* antiperovskite Sr3PbO [Pm-3m]: DFT (PBEsol) ΔE_f -1.52 eV/atom
* cubic In2S [Pn-3m]: rSCAN (remark: doubtful: it includes the strain energy of another functional's geometry) ΔE_f 0.36 eV/atom